Computed values

solid AlF₃ (R-3c), etch reaction AlF3(s) + C2H6(g) → AlF2(C2H5)(g) + HF(g) / ωB97M-V//r2SCAN+rVV10 (remark: only r2SCAN+rVV10 has a lab check's verdict) / overall reaction energy per atom removed 5.05 eV